Calculated properties

Ag substituting for Pt in PtInAl (I-4m2) (under +3.6% of biaxial strain in the (001) plane, 12.5% Ag) was studied in PBE, where its electronic density of states near the Fermi level (within about 0.4 eV) equals 0.389 states/eV per atom.
Within revPBE, Cu$_{6}$CoPt (P4/mmm, no. 123) (remark: doubtful) is found to have an electronic density of states near the Fermi level (within about 0.4 eV) of 0.720 states/eV per atom and a spin polarization P close to the Fermi level of -55.41 %.
Within rev-vdW-DF2, neutral V$_\text{Ti}$ in Ti$_{2}$CN (R$\bar{3}$m, no. 166) (simulation box of 28 atoms) is found to have an electronic density of states near the Fermi level (within about 0.4 eV) of 0.224 states/eV per atom.
TaNbN2 (P-6) was studied in r²SCAN (remark: doubtful), where its electronic density of states near the Fermi level (within about 0.4 eV) equals 0.117 states/eV per atom.
Sb$_\text{W}$ in WNbSe$_{4}$ (P$\bar{6}$m2, no. 187) (1 out of 4) was studied in PBE (remark: doubtful: the cells may differ in a second way, such as a distortion that only some of them made, so their differences needn't come from the stated change), where its electronic density of states near the Fermi level (within about 0.4 eV) equals 0.496 states/eV per atom.
Within PBEsol, ordered Hf$_{0.25}$Zr$_{0.75}$N (Cmmm, no. 65) is found to have an electronic density of states near the Fermi level (within about 0.4 eV) of 0.330 states/eV per atom.
A neutral C vacancy in Ge3C (P3m1) (36-atom cell) was studied in PBE, where its electronic density of states near the Fermi level (within about 0.4 eV) equals 0.193 states/eV per atom.
Within SCAN, delta-SnAu (P6$_{3}$/mmc, no. 194) is found to have an electronic density of states near the Fermi level (within about 0.4 eV) of 0.314 states/eV per atom.
Ga$_\text{Si}$ (next to 2 C) in Si$_{4}$C$_{3}$Ge (Pmm2, no. 25) (1 out of 16) was studied in PBEsol, where its electronic density of states near the Fermi level (within about 0.4 eV) equals 0.072 states/eV per atom.
A neutral In-on-Sb antisite (site 4 of 4) in In3GaSb4 (R3m) (32-atom cell) was studied in LAK, where its electronic density of states near the Fermi level (within about 0.4 eV) equals 0.157 states/eV per atom.
Within PBE, NiPd$_{3}$Ge$_{2}$Si$_{2}$ (Pm, no. 6) is found to have an electronic density of states near the Fermi level (within about 0.4 eV) of 0.281 states/eV per atom.
ordered Hf$_{0.875}$Zr$_{0.125}$C (P4/mmm, no. 123) was studied in r²SCAN, where its electronic density of states near the Fermi level (within about 0.4 eV) equals 0.112 states/eV per atom.
Within PBEsol, MoReO$_{6}$ (P4mm, no. 99) is found to have an electronic density of states near the Fermi level (within about 0.4 eV) of 0.174 states/eV per atom.
rock-salt scandium arsenide (Fm$\bar{3}$m, no. 225) was studied in r²SCAN, where its electronic density of states near the Fermi level (within about 0.4 eV) equals 0.115 states/eV per atom.
Within vdW-DF-cx, NiIrCoRuSi$_{8}$ (P2/m, no. 10) is found to have an electronic density of states near the Fermi level (within about 0.4 eV) of 0.356 states/eV per atom.
Cu12AlZnBi2 (P-6m2) was studied in r²SCAN+rVV10, where its electronic density of states near the Fermi level (within about 0.4 eV) equals 0.301 states/eV per atom.